First-principles data

amorphous SiO₂ surface with an OH density of 4.1 nm⁻², (cyclopentadienyl)tris(dimethylamido)hafnium adsorbed on a full inhibitor layer of butyltrihydroxysilane (bound by Si(nBu)(OH)3 + H* → SiC4H11O2* + H2O; 2.8 per nm²), supercell area 1.45 nm², p_gas = 10 Pa by transition-state theory on HSE06-D3(BJ)//r2SCAN+rVV10 (remark: not checked against measurements; one patch of a glass that a learned potential made; the slab has a lower form; with estimated vibrations) -> common logarithm of the fraction of sites occupied by the intact molecule at equilibrium at 250 °C, disregarding reactions -6.5
clean (0001) facet of Ru, tetrakis(ethylmethylamido)hafnium adsorbed, supercell area 1.01 nm², p_gas = 10 Pa by transition-state theory on optB88-vdW//r2SCAN+rVV10 (remark: not checked against measurements; crowded by its periodic images) -> common logarithm of the fraction of sites occupied by the intact molecule at equilibrium at 250 °C, disregarding reactions 0.0
β-Si₃N₄(0001) with 6.0 OH/nm² and 6.0 NH/nm², MoOF4 adsorbed, supercell area 1.50 nm², p_gas = 10 Pa by transition-state theory on rev-vdW-DF2//r2SCAN+rVV10 (remark: not checked against measurements; includes a surface proton's move; the slab has a lower form) -> common logarithm of the fraction of sites occupied by the intact molecule at equilibrium at 250 °C, disregarding reactions -4.9
clean (110) facet of W, tetrakis(tert-butoxo)hafnium adsorbed on a full inhibitor layer of butanal (bound by butanal → C4H7O* + ½ H2; 4.0 per nm²), less one molecule per cell,, supercell area 1.48 nm², p_gas = 10 Pa by transition-state theory on optB88-vdW//r2SCAN+rVV10 (remark: not checked against measurements; with estimated vibrations) -> common logarithm of the fraction of sites occupied by the intact molecule at equilibrium at 250 °C, disregarding reactions -4.0
amorphous Al₂O₃ surface with an OH density of 7.2 nm⁻², benzotriazole adsorbed, supercell area 1.11 nm², p_gas = 10 Pa by transition-state theory on rev-vdW-DF2//r2SCAN+rVV10 (remark: not checked against measurements; includes a surface proton's move; one patch of a glass that a learned potential made; the slab has a lower form) -> common logarithm of the fraction of sites occupied by the intact molecule at equilibrium at 250 °C, disregarding reactions -1.5
TiN (100), bare, MoO2Cl2 adsorbed on a full inhibitor layer of hexamethyldisilazane (bound by SiMe3(NHSiMe3) → Si2C6H18N* + ½ H2; 1.7 per nm²), supercell area 1.78 nm², p_gas = 10 Pa by transition-state theory on optB88-vdW//r2SCAN+rVV10 (remark: not checked against measurements; its electronic state is in doubt; with estimated vibrations) -> common logarithm of the fraction of sites occupied by the intact molecule at equilibrium at 400 °C, disregarding reactions 0.0
clean (110) facet of Mo, MoCl5 adsorbed on a full inhibitor layer of benzenethiol (bound by PhSH → C6H5* + S* + ½ H2; 2.0 per nm²), less one molecule per cell,, supercell area 1.54 nm², p_gas = 10 Pa by transition-state theory on rev-vdW-DF2//r2SCAN+rVV10 (remark: not checked against measurements; with estimated vibrations) -> common logarithm of the fraction of sites occupied by the intact molecule at equilibrium at 400 °C, disregarding reactions 0.0
clean (111) facet of Cu, bis(cyclopentadienyl)ruthenium adsorbed on a full inhibitor layer of acetylacetone (enol) (bound by Hacac → C5H7O2* + ½ H2; 2.7 per nm²), supercell area 1.48 nm², p_gas = 10 Pa by transition-state theory on rev-vdW-DF2//r2SCAN+rVV10 (remark: not checked against measurements; the inhibitors move aside, over an unknown barrier; with estimated vibrations) -> common logarithm of the fraction of sites occupied by the intact molecule at equilibrium at 250 °C, disregarding reactions -9.6